Task: estimate the PBEsol result for orthorhombic Y3BiO4Se2 [Amm2] (remark: doubtful).
Answer: electron band mass 0.93 m_e

Q: What does MS0 give for trigonal Cs3HF2 [P-3m1]?
A: The electron band mass is 0.53 m_e.